{"formula": "isolated system of one neutral argon atom and one neutral calcium atom", "case": "classical trajectories on the repulsive branch of the lowest potential curve found, Ar impinging on stationary Ca, laboratory impact energy", "xc": "scalar-relativistic r2SCAN", "remark": "not checked against measurements", "nuclear stopping cross section (at 200 eV) [eV Å²]": 372, "nuclear stopping cross section (at 599 eV) [eV Å²]": 614, "nuclear stopping cross section (at 1997 eV) [eV Å²]": 930, "nuclear stopping cross section (at 5990 eV) [eV Å²]": 1210}
{"formula": "amorphous Al2O3 with 7.2 OH per nm²", "case": "tetrakis(dimethylamido)hafnium adsorbed on a full inhibitor layer of aniline (bound by aniline + OH* → C6H6N* + H2O; 4.5 per nm²), less one molecule per cell,, 1.11 nm² cell, gas at 10 Pa", "xc": "transition-state theory on r2SCAN+rVV10", "remark": "not checked against measurements; one patch of a glass that a learned potential made; the slab has a lower form; with estimated vibrations", "log10 of the equilibrium fractional coverage by the intact molecule, ignoring reactions (250 °C)": -8.8}
{"formula": "thermal ALD, film: MoSi2, starting surface: tetragonal MoSi2(112), Si-terminated, pulse sequence: MoF6, SiH3N(CH3)2", "case": "doses: 10 Pa for 2 s then 100 Pa for 10 s, with 5 s purges", "xc": "a mean-field microkinetic model on r2SCAN+rVV10//rev-vdW-DF2 (worse than guessing on published processes)", "remark": "this model missed its lab check; some by-products' volatility is assumed; saturation is unsure, as dense layers rebuild the surface; self-limited growth; the amount may depend on the film's assumed reach", "net Mo growth per cycle (300 °C) [atoms/nm²]": 5.2, "net Si growth per cycle (300 °C) [atoms/nm²]": 10, "net Mo growth per cycle (400 °C) [atoms/nm²]": 5.8, "net Si growth per cycle (400 °C) [atoms/nm²]": 12}
{"formula": "cubic RuSi", "sg": "Pm-3m, No. 221", "case": "isolated [110] wire in vacuum, 0.48 nm in diameter,, 6 atoms per unit cell, composition Ru3Si3", "xc": "PBEsol + non-self-consistent spin-orbit coupling on rescaled r2SCAN geometries", "density of states at the Fermi level (broadened, with the Fermi level inside its gap) [states/(eV atom)]": 0.298}